First-principles data

| Compound | Space group | System | Theory | Result |
|---|---|---|---|---|
| Al7GaO12 | R-3, no. 148 | - | r²SCAN for the defects, against the other code's G0W0 band edges | p-type Fermi-level pinning energy relative to the G₀W₀ valence band maximum 1.98 eV; n-type doping limit below the G0W0 CBM 2.51 eV |
| VTiO3 | R-3, no. 148 | neutral missing oxygen atom | r2SCAN | change in total cell magnetization due to one vacancy 0.00 Bohr magnetons |